In$_3$Au$_2$Pd$_3$ (P6$_3$/mcm), Hg dopant on an Au site, substituted fraction x = 1/8 by PBEsol -> DOS near E$_F$ (about ±0.4 eV) 0.432 states/eV per atom
Al$_3$Pt$_{12}$Nb (P4/mmm), neutral Al-site vacancy (site 1 of 2), cell size N$_{atoms}$ = 32 by v2-sregTM -> DOS near E$_F$ (about ±0.4 eV) 0.566 states/eV per atom
Ru$_6$Nb$_3$Ta$_2$Ti (I4mm), neutral antisite Ti on the Nb sublattice (next to 1 Nb, 8 Ru, 1 Ta and 4 Ti), 24-atom supercell, referenced to the pure elements by PET-OMAD-S (machine-learned potential) -> defect formation energy -1.19 eV
Mg2SnSiAs4 (I-4), (100) surface, 9.0 Å film by HISS -> conduction band minimum below the vacuum level 3.62 eV
Ba8SiGeBr8 (P-1) by r2SCAN -> calculated band gap E$_g$ 0.58 eV
KB$_6$ (Pm$\bar{3}$m), Se dopant on a B site, substituted fraction x = 1/24 by MS2 (remark: doubtful: it includes the strain energy of another functional's geometry) -> substitution energy 0.05 eV
NiK$_2$Te$_2$ (C2/m) by HSE06 -> electron band mass 0.50 m_0
SnCrCuSe$_4$ (Imma) by PBEsol -> mean atomic volume 21.5 Å^3/atom
CoO (P6$_3$mc), (10$\bar{1}$0)-oriented surface, film thickness 9.3 Å by r2SCAN (remark: not the ground state; doubtful) -> work function φ 5.78 eV; vs experiment: CoO (Fm-3m): work function = 4.6 eV (photoemission spectroscopy)
Bi$_3$Sb$_5$O$_4$S$_8$ (Imm2) by LDA (remark: doubtful: it includes the strain energy of another functional's geometry) -> Bi$_2$OS$_2$–Sb$_2$OS$_2$ mixing energy (P4/nmm endmembers as reference) -7.404 meV/atom
MgHg4SeTe4 (Imm2), (100) surface, 9.1 Å film by HSE06 -> calculated band gap E$_g$ 1.48 eV
CsKPdH2 (I4mm), (110) surface, 12.0 Å film by MACE-MPA-0 (machine-learned potential) -> surface energy σ 0.21 J/m²
GeSi5C6 (Cm), Al substituting for Si (site 4 of 5), 4% Al by r2SCAN+D3(BJ) -> lattice parameter a 10.99 angstrom, lattice parameter b 3.038 angstrom, unit-cell parameter c 9.601 angstrom, average bond length at the dopant site (4 nearest neighbors) 1.970 angstrom, relative change in mean atomic volume 0.543 %
CaMg2LaAg4 (R-3m), neutral Ag-on-Ca antisite, 32-atom cell, from the pure elements by vdW-DF2 (remark: doubtful: it includes the strain energy of another functional's geometry) -> defect formation energy 1.24 eV
Hf$_3$N (P6$_3$22) by PBEsol -> mean atomic volume 16.9 Å^3/atom
AlInCu$_2$Te$_4$ (I$\bar{4}$2m), (100)-oriented surface, film thickness 15.2 Å by HISS -> conduction band minimum below the vacuum level 3.63 eV